At the r2SCAN level, Bi2Mo2O7(TeO3)2 in P-1 shows a hole effective mass at 20° from [11−1] of 4.0 mₑ, a hole effective mass at 11° from [111] of 4.8 mₑ and a m_h at 21° to [100] of 9.4 mₑ.

At the r2SCAN+U level, Tl2NiFeF6 in I4/mmm shows a site-averaged Ni spin moment (incl. induced contributions) of 2 μ_B and a site-averaged Fe spin moment (incl. induced contributions) of 4 μ_B.

At the r2SCAN level, CaPdF4 in P2_1/c shows an E_f of -2.79 eV atom⁻¹.

At the r2SCAN+U level, Rb2MnSbF6 in I4/mmm shows a calculated band-gap energy of 1.48 eV.

According to r2SCAN, MnCu8Zn6 in R-3 has a saturation magnetization of 0.26 T and a spin polarization at the Fermi level of 1 %.

At the r2SCAN level, BaCdAsF in P4/nmm shows an elastic stiffness constant C11 of 106 GPa, an elastic stiffness constant C12 of 21.7 GPa, an elastic stiffness constant C13 of 34.0 GPa, an elastic stiffness constant C33 of 61.8 GPa, an elastic stiffness constant C44 of 29.8 GPa and an elastic stiffness constant C66 of 22.2 GPa.

According to r2SCAN+U+rVV10, HgCoBr4 in P-42c has a saturation magnetization of 0.19 T.

At the r2SCAN+U+rVV10 level, Rb2VCl4 in I4/mmm shows an atomic volume of 28.0 Å3/atom.